Calculated properties

With TASK, we obtain for an O vacancy near the interface of amorphous HfO2 on amorphous In2O3 (1.0 Å into the amorphous HfO2 from interface 1) (remark: one site in one model; shallow levels aren't counted; a lower structure may be missing) a q for E_VBM ≤ EF ≤ E_CBM in a-In2O3 of 2 e.